compound & space group & system & functional & δ_IS (Sb, rel. to InSb) [mm/s] & Sb quadrupole interaction eQV_zz [mm/s] & EFG tensor eigenvalue V_zz for Sb [×10²¹ V/m²] & EFG asymmetry (Sb) \\
\hline
CaRh6SbAs3 & P-6m2 & 121Sb Mössbauer spectrum & r²SCAN & 2.78 & 0.72 & -1.65 & 0.00 \\
Zr4SiC2Sb & P-6m2 & 121Sb Mössbauer spectrum & r²SCAN & 0.21 & 10.35 & -23.6 & 0.00 \\
orthorhombic RbSbB₂O₆ & Pmn2₁ & 121Sb Mössbauer resonance & r²SCAN & 9.96 & 2.71 & -6.17 & 0.45 \\
trigonal Rb₃LuSb₂O₆ & P3̄m1 & 121Sb Mössbauer resonance & r²SCAN & 0.63 & 13.25 & -30.2 & 0.00 \\
YNi2SbO6 & R3 & 121Sb Mössbauer spectrum & r²SCAN & 7.39 & -0.63 & 1.45 & 0.00 \\
orthorhombic AgSbO(SeO₃)₂ & Cmcm & 121Sb Mössbauer resonance & r2SCAN+rVV10 & 8.51 & 5.20 & -11.9 & 0.13 \\
orthorhombic KCdSb & Pnma & 121Sb Mössbauer resonance & r2SCAN+rVV10 & 0.65 & 4.59 & -10.5 & 0.36 \\
monoclinic Mg₂CrSbO₆ & P2₁/m & 121Sb Mössbauer resonance & r²SCAN & 8.12 & -6.89 & 15.7 & 0.27 \\
tetragonal Zr₅GeSb₂ & I4/mcm & 121Sb Mössbauer resonance & r²SCAN & 2.24 & -5.48 & 12.5 & 0.88 \\
tetragonal Cs₄InSbCl₁₂ & P4/mmm & 121Sb Mössbauer resonance & r2SCAN+rVV10 & 4.56 & 0.48 & -1.09 & 0.00 \\
trirutile magnesium antimonate & - & 121Sb Mössbauer resonance & r²SCAN & 8.45 & 1.92 & -4.38 & 0.19 \\
orthorhombic Ba₂ZnBiSb & Cmc2₁ & 121Sb Mössbauer resonance & r2SCAN+rVV10 & 0.76 & 9.37 & 21.4 & 0.97 \\
orthorhombic SrCaZnSbAs & Cmc2₁ & 121Sb Mössbauer resonance & r2SCAN+rVV10 & 1.38 & 6.53 & -14.9 & 0.27 \\
orthorhombic Ba₃Cr₂SbO₉ & Ama2 & 121Sb Mössbauer resonance & r²SCAN & 8.61 & 0.57 & -1.31 & 0.80 \\
Pb3Ga3SbSi2O14 & P321 & 121Sb Mössbauer spectrum & r²SCAN & 8.30 & 1.47 & -3.35 & 0.00 \\
monoclinic Ba₅Sb & C2/m & 121Sb Mössbauer resonance & r²SCAN & 0.86 & 4.81 & -11.0 & 0.56 \\